Computed values

antiperovskite Mn3PtN in Pm-3m, (110) surface, ending in 2 Mn over MnPtN
functional: DFT-r2SCAN
work function: 3.50 eV